Formula, Symmetry, System, Theory, Remark, Result
ZrTi3Zn2N2, "Pm, monoclinic", -, AM05, -, density of states within about 0.4 eV of the Fermi energy 0.556 states/eV per atom
Ca3NbSn2O9, "P-3m1, trigonal", -, r2SCAN meta-GGA, -, density of states within about 0.4 eV of the Fermi energy 0.384 states/eV per atom
PtAg3, "Pm-3m, cubic", -, DFT-LDA, -, density of states within about 0.4 eV of the Fermi energy 0.325 states/eV per atom
ordered FeSn0.5Si0.5, "Immm, orthorhombic", -, HSE06 hybrid DFT, -, density of states within about 0.4 eV of the Fermi energy 0.152 states/eV per atom
CaMgAu2, C2/m, -, r2SCAN meta-GGA, -, density of states within about 0.4 eV of the Fermi energy 0.420 states/eV per atom
IrRu, "Pmma, orthorhombic", -, DFT-LDA, -, density of states within about 0.4 eV of the Fermi energy 0.903 states/eV per atom; mixing energy relative to Ru and Ir in the P63/mmc structure -88.02 meV per atom
In4Sn4Bi3Sb, P-43m, -, DFT-LDA, doubtful, density of states within about 0.4 eV of the Fermi energy 0.462 states/eV per atom
Nb4Si3GeS4, "I-42m, tetragonal", -, TM, -, density of states within about 0.4 eV of the Fermi energy 0.463 states/eV per atom
InBY4Sb6, "Cm, monoclinic", -, HISS, -, density of states within about 0.4 eV of the Fermi energy 0.104 states/eV per atom
La2CuAuZn4Ge2, "Amm2, orthorhombic", -, GGA-PBEsol, -, density of states within about 0.4 eV of the Fermi energy 0.400 states/eV per atom; maximum zone-centre phonon frequency ω_max of the modelled cell 250.7 1/cm; mixing enthalpy with respect to I4mm LaAuZn2Ge and I4mm LaCuZn2Ge -2.487 meV per atom
Sc6Se5S, "P-62m, hexagonal", -, HSE06 hybrid DFT, -, density of states within about 0.4 eV of the Fermi energy 0.448 states/eV per atom; maximum zone-centre phonon frequency ω_max of the modelled cell 285.5 1/cm; mixing enthalpy with respect to P63/mmc ScS and P63/mmc ScSe 4.193 meV per atom
Ca2CuAuZn4Sn2, Amm2, -, DFT-LDA, -, density of states within about 0.4 eV of the Fermi energy 0.409 states/eV per atom
ZrNb5N6, "P-6m2, hexagonal", -, BLYP, -, density of states within about 0.4 eV of the Fermi energy 0.263 states/eV per atom
Zr2TiSn, "P4/mmm, tetragonal", -, HISS, -, density of states within about 0.4 eV of the Fermi energy 0.795 states/eV per atom
Zr4TiHfN6, P3m1, -, MS2, -, density of states within about 0.4 eV of the Fermi energy 0.326 states/eV per atom
Gd2La2ON3, "Pm, monoclinic", -, HSE06 hybrid DFT, -, density of states within about 0.4 eV of the Fermi energy 0.166 states/eV per atom; spin polarization P close to the Fermi level 5.15 %; largest single-site spin moment (m_max) 7.004 μ_B
Co2NiCu3Sn6, "R-3, rhombohedral", at p = 12 GPa, DFT-LDA, -, density of states within about 0.4 eV of the Fermi energy 0.515 states/eV per atom
HfPd3, "Pm-3m, cubic", -, PBEsol+SOC, -, density of states within about 0.4 eV of the Fermi energy 0.476 states/eV per atom
LaRh2Pt3, "Cmmm, orthorhombic", -, GGA-PBEsol, -, density of states within about 0.4 eV of the Fermi energy 0.788 states/eV per atom
Ti3Mo, "Imma, orthorhombic", -, r2SCAN meta-GGA, "doubtful: the average over energy may be far from the value at the Fermi level itself, and can even change the other way", density of states within about 0.4 eV of the Fermi energy 1.263 states/eV per atom
HfTe3 (hafnium tritelluride), "P21/m, monoclinic", -, vdW-DF3-opt1, -, density of states within about 0.4 eV of the Fermi energy 0.353 states/eV per atom
MnReIr10, C2/m, -, HSE12, -, density of states within about 0.4 eV of the Fermi energy 0.524 states/eV per atom; spin polarization P close to the Fermi level 16.77 %; largest single-site spin moment (m_max) 4.217 μ_B
RhCu2In, Cmmm, -, DFT-LDA, -, density of states within about 0.4 eV of the Fermi energy 0.294 states/eV per atom
ScCoIr2B2, "Cccm, orthorhombic", "biaxial ε∥ = -2%, (010) plane", BLYP, -, density of states within about 0.4 eV of the Fermi energy 0.468 states/eV per atom